MnFeNiO4 (Imma), uniaxially strained by +0.8% along [100] / PBEsol / V/N: 10 Å³/atom
W2MoO9 (Cmmm) / PET-OMAD-S (machine-learned potential) (remark: without LO-TO splitting) / highest phonon wavenumber at q = 0 (without LO–TO splitting): 947 cm^-1